{"formula": "Ta7Ir", "sg": "Pm-3", "xc": "HSE", "N(E) within ~0.4 eV of EF [states/eV per atom]": 0.647}
{"formula": "La4CoBi2", "sg": "Cmmm", "xc": "SevenNet-0 (machine-learned potential)", "E_f [eV atom⁻¹]": -0.6}
{"formula": "La3NTe3", "sg": "C2/m", "case": "P substitutional on Te (P_Te) (next to 5 La and 1 Te), with 5.56% phosphorus", "xc": "r2SCAN+D3(BJ)-ATM", "net spin magnetisation per cell [μ_B]": 1, "maximum spin magnetic moment on a single atom [μ_B]": 0.374}
{"formula": "AuCu4 (110) surface", "sg": "I4/mmm", "case": "3.8 Å thick layer", "xc": "OFR2", "N(E) within ~0.2 eV of EF [states/eV per atom]": 0.370}